Simulation summary

r2SCAN gives ZrB2 (space group P6/mmm) (AlB2-type structure, in shear on (10-10) along [0001], other stresses relaxed) a d_min(Zr–B) at peak stress (neighbor pairs of the unstrained lattice) of 2.33 Å, a max. Zr-B interatomic distance at max. stress (zero-strain neighbor list) of 2.96 Å, a shortest B–B bond length at peak stress among bonds present in the unstrained crystal of 1.83 Å and a longest B–B bond length at peak stress (bonds as defined in the unstrained crystal) of 2.11 Å.